Calculated properties

r²SCAN run on K3HTe [#221] finished: computed bandgap = 3.50 eV
PBEsol run on K4Ga3AlSi4O16 [I-4] finished: computed bandgap = 4.41 eV
DD-r2SCANH run on Ca3H4(CN2) [#166] finished: computed bandgap = 3.80 eV
HSE06 run on Cs3AgO [#194] finished: computed bandgap = 2.20 eV